Simulation summary

clean α-Al2O3(0001), surface Al atom (bonded to H and 3 O; 0.5 Å above the adsorbate-free surface's top heavy atom) beside reacted Si2H6 (split into H5Si2 (on O) and H (on Al)), coverage 0.73 × 10¹⁴ cm⁻² | HSE06 ΔSCF on r2SCAN+rVV10 geometries (remark: its lab check passed, but had no case like this; other products may be lower) | ΔE_B(Al 2p3/2) relative to the substrate line -0.18 eV